First-principles data

Ba₃MnUS₆ in No. 167, 300 K by r2SCAN+rVV10 -> lattice component of thermal conductivity (κ_l) 2.0 W/m·K, lattice thermal conductivity κ_l in the absence of isotopic disorder 2.0 W/m·K, lattice thermal conductivity at a grain size of 100 nm 1.4 W/m·K, thermal diffusivity α (lattice only) 1.3 mm²/s, volumetric heat capacity at constant volume 1.51 MJ/(m³ K), mode-heat-capacity-weighted average anharmonic linewidth as a percentage of frequency 2.8
sodalite-type Li₄Be₃(PO₄)₃Cl, CB electrons by r2SCAN with spin–orbit coupling -> Seebeck coefficient (1e+18 cm⁻³ doping, 900 K) -563 μV K⁻¹, Seebeck coefficient (1e+19 cm⁻³ doping, 900 K) -366 μV K⁻¹, Seebeck coefficient (1e+20 cm⁻³ doping, 900 K) -180 μV K⁻¹